{"compound": "OH-terminated SiO₂(101) (α-cristobalite, single silanols, 4.9 OH nm⁻²)", "system": "etch step (*O)3SiBr + H2O(g) → (*O)2SiBr(OH) + *OH (H2O breaking the Si-O back bond), 1.63 nm² slab model", "method": "HSE06-D3(BJ)//r²SCAN+rVV10", "calculated gap of the thin slab with its surface states (before the step) [eV]": 7.19, "highest occupied level of the slab (before the step, relative to vacuum) [eV]": -8.63, "lowest unoccupied level of the slab (before the step, relative to vacuum) [eV]": -1.44, "calculated gap of the thin slab with its surface states (with the products adsorbed) [eV]": 7.18}